regular Si-Si bond with added H and F near the interface of SiO2 on Si(001) (model 3), 1.6 Å into the Si from interface 1 by HSE06 hybrid DFT (remark: one site in one model; its depth differs with its charge; not checked against measurements) -> passivation reaction energy (negative if exothermic) exchanging atoms with H2 molecules and F2 molecules (Fermi level at mid-gap of Si) -3.66 eV, passivation reaction energy (negative if exothermic) from HF (Fermi level at mid-gap of Si) -0.76 eV